First-principles data

1. EuAl4 (space group I4/mmm, tetragonal): DFT (LDA) (remark: doubtful) density of states within about 0.2 eV of the Fermi level 0.402 states/eV per atom, spin polarisation near the Fermi level 28.06 %
2. FeNiB2(100) surface (space group Pmn2_1, orthorhombic), 9.2 Å film: RPBE (remark: doubtful) density of states within about 0.2 eV of the Fermi level 0.432 states/eV per atom
3. ZrTiNbN3(11-20) surface (space group P3m1, trigonal), 6.2 Å film: DFT (r2SCAN) density of states within about 0.2 eV of the Fermi level 0.488 states/eV per atom
4. CrAs (space group Pnma), (100) surface, 5.6 Å film: DFT (PBEsol) (remark: doubtful: the cells may differ in a second way, such as a distortion that only some of them made, so their differences needn't come from the stated change) density of states within about 0.2 eV of the Fermi level 0.888 states/eV per atom, spin polarisation near the Fermi level 34.17 %, largest spin moment on one atom 2.738 μB
5. HfTiC (space group R3m, rhombohedral): DFT (PBEsol) density of states within about 0.2 eV of the Fermi level 0.577 states/eV per atom, mean Fermi velocity 3.255 10⁵ m/s
6. antifluorite Ir2P: DFT (PBE) density of states within about 0.2 eV of the Fermi level 0.306 states/eV per atom, mean Fermi velocity 9.748 10⁵ m/s
7. hexagonal close-packed Ni(0001) surface, 8.2 Å film: DFT (PBE) density of states within about 0.2 eV of the Fermi level 2.082 states/eV per atom, spin polarisation near the Fermi level -83.47 %, largest spin moment on one atom 0.654 μB
8. Li2GaPTe(110) surface (space group P4/mmm, tetragonal), 10.2 Å film: DFT (PBE) density of states within about 0.2 eV of the Fermi level 0.247 states/eV per atom
9. B2 FeRh(110) surface (space group Pm-3m, cubic), 17.0 Å film: optB88-vdW density of states within about 0.2 eV of the Fermi level 0.960 states/eV per atom, spin polarisation near the Fermi level -72.49 %, largest spin moment on one atom 3.235 μB
10. NiAg3 (space group P4/mmm, tetragonal): DFT (PBEsol) (remark: doubtful) density of states within about 0.2 eV of the Fermi level 0.554 states/eV per atom
11. TiNbN2(001) surface (space group I4_1/amd, tetragonal), 10.7 Å film: DFT (LDA) density of states within about 0.2 eV of the Fermi level 0.495 states/eV per atom
12. ZnGePAs (space group R3m), (11-20) surface, 5.9 Å film: DFT (PBEsol) density of states within about 0.2 eV of the Fermi level 0.287 states/eV per atom
13. RuO2 (space group P42/mnm), (100) surface, 4.5 Å film: vdW-DF-C09 density of states within about 0.2 eV of the Fermi level 0.945 states/eV per atom
14. WPt3(100) surface (space group I4/mmm, tetragonal), 7.8 Å film: DFT (PBEsol) density of states within about 0.2 eV of the Fermi level 0.639 states/eV per atom
15. TiAl2, (010)-cut slab, about 12 Å thick: DFT (PBE) density of states within about 0.2 eV of the Fermi level 0.485 states/eV per atom
16. Ti2SiGe(100) surface (space group C2/m, monoclinic), 11.1 Å film: DFT (PBE) density of states within about 0.2 eV of the Fermi level 0.603 states/eV per atom
17. FeB-type TiSi(100) surface (space group Pnma, orthorhombic), 16.1 Å film: DFT (PBEsol) density of states within about 0.2 eV of the Fermi level 0.504 states/eV per atom
18. HfTiN2(001) surface (space group Pmmn, orthorhombic), 5.3 Å film: DFT (PBE) density of states within about 0.2 eV of the Fermi level 0.409 states/eV per atom
19. Ti4Al2CN(10-10) surface (space group P-3m1, trigonal), 7.8 Å film: DFT (PBEsol) density of states within about 0.2 eV of the Fermi level 0.730 states/eV per atom
20. Sc2PtZn, (110)-cut slab, about 9 Å thick, with Mg for the outermost Sc: DFT (PBEsol) density of states within about 0.2 eV of the Fermi level 0.521 states/eV per atom
21. Pt2GeSi (space group P21/c), (001) surface, 11.0 Å film: r²SCAN+rVV10 density of states within about 0.2 eV of the Fermi level 0.325 states/eV per atom
22. Ti, (0001)-cut slab, about 12 Å thick, with Nb for the outermost Ti: DFT (PBEsol) density of states within about 0.2 eV of the Fermi level 1.753 states/eV per atom
23. TaTiRu2 (space group P4/mmm), (110) surface, 6.5 Å film: DFT (PBE) (remark: doubtful) density of states within about 0.2 eV of the Fermi level 0.765 states/eV per atom
24. orthorhombic Cu2GeSe3: DFT (PBE) density of states within about 0.2 eV of the Fermi level 0.173 states/eV per atom
25. L12 Fe3Pt(111) surface (space group Pm-3m, cubic), 8.6 Å film: LDA (VWN) (remark: doubtful) density of states within about 0.2 eV of the Fermi level 1.264 states/eV per atom
26. TiMoSi4 (space group F222): AM05 density of states within about 0.2 eV of the Fermi level 0.366 states/eV per atom
27. TiNbMo2 (space group Imm2): DFT (r2SCAN) density of states within about 0.2 eV of the Fermi level 0.818 states/eV per atom, mean Fermi velocity 4.316 10⁵ m/s
28. BaZn2P2 (space group I4/mmm, tetragonal): revPBE (remark: doubtful) density of states within about 0.2 eV of the Fermi level 0.034 states/eV per atom
29. IrO2, (100)-cut slab, about 11 Å thick: DFT (LDA) density of states within about 0.2 eV of the Fermi level 0.781 states/eV per atom
30. Fe2CoPd (space group P4/mmm, tetragonal): revPBE density of states within about 0.2 eV of the Fermi level 0.654 states/eV per atom, mean Fermi velocity 3.623 10⁵ m/s, spin polarisation near the Fermi level -58.66 %, largest spin moment on one atom 2.851 μB
31. hexagonal diamond Sn: DFT (r2SCAN) (remark: doubtful) density of states within about 0.2 eV of the Fermi level 0.021 states/eV per atom
32. NaHg, (001)-cut slab, about 8 Å thick, with Ga for the outermost Hg: DFT (LDA) density of states within about 0.2 eV of the Fermi level 0.808 states/eV per atom